Calculated properties

Compound & Space group & Case & Theory & Remark & Median speed (heat carriers along the worst direction) [km/s] & Median lifetime (heat carriers along the worst direction) [ps] \\
\hline
RuOCl2 & Immm & at 600 K & r²SCAN+rVV10 & These force constants put the top of the spectrum at 860 cm⁻¹, where frozen waves give 912, so the fit is doubtful & 1.3 & 20 \\